Calculated properties

crystal	symmetry	case	functional	remark	result
low-density a-InGaZnO4 (ρ = 4.75 g/cm³)	-	O atom (bonded to 1 In and 2 Zn; 3.53 Å from the defect) at an O vacancy holding one H (charge -1; as H on metal; the missing O was bonded to 2 In and 1 Ga; nearest metals Ga at 1.9 Å, In at 2.0 Å, In at 3.1 Å, Zn at 3.1 Å and In at 3.8 Å)	r2SCAN	such values missed their lab check; a learned potential made the glass; it may ionize in a larger cell; metals trap two of the electrons, and in HSE06 such forms are almost never as stable as charge +1	NQCC C_Q for ¹⁷O 4.55 MHz; η (EFG) 0.35
α-quartz SiO2	P3221	Cu–C defect pair (Cu_i–C_Si), charge 0, spin 1/2, about C2 symmetry, nucleus: Cu with 2 O at 1.78 Å and 1 C at 1.91 Å, part of the defect and with the most spin	PBEsol on HSE06 geometries	transition-metal guests' couplings missed their lab check; much of the isotropic part may be the PAW potential's error; the orbital term is left out, and may be large	⁶³Cu isotropic hyperfine constant -111 MHz